{"compound": "L10 NiCu", "method": "PET-OMat-S (machine-learned potential)", "volume [Å³ per atom]": 11.2}